{"compound": "a-InGaZnO₄ cooled at a rate of 3 × 10¹² K/s", "system": "In atom (bonded to 6 O; 3.29 Å from the defect) at interstitial H (charge +1; as a hydroxyl; nearest metals Zn at 2.4 Å, Zn at 2.5 Å, In at 2.6 Å, Ga at 2.9 Å and In at 3.0 Å)", "method": "r²SCAN", "remark": "not checked against measurements; a learned potential made the glass; includes a lasting rearrangement of the glass; without the cell's charged background, about 0.2 eV higher per unit of positive charge; with the core hole its sign may differ", "initial-state indium 1s core-electron binding energy minus its mean value in the film without defects [eV]": 0.02, "ΔEB(In 1s, initial state) with respect to the same site in the defect-free cell [eV]": 0.25}